{"compound": "Zr4CO3", "space_group": "P2/m", "method": "DFT-r2SCAN", "ρ(300 K) [micro-ohm cm]": 35.9}
{"compound": "Sc2AlN3", "space_group": "I4/mmm", "system": "+2% biaxial strain in the (001) plane", "method": "DFT-HSE06", "calculated lowest direct band-gap energy E_dir [eV]": 1.493, "energy relative to the unstrained structure [meV atom⁻¹]": 10.01, "mean in-plane stress σ∥ (positive = tensile) [GPa]": 7.469}
{"compound": "CdB2PbO6", "space_group": "R-3", "system": "+1.2% biaxial strain in the (10-10) plane", "method": "DFT (LDA)", "calculated lowest direct band-gap energy E_dir [eV]": 1.822}
{"compound": "Ni7Au", "space_group": "Fm-3m", "method": "DFT-r2SCAN", "spin polarization P close to the Fermi level [%]": -76.98, "max. atomic spin moment ms [Bohr magnetons]": 0.854}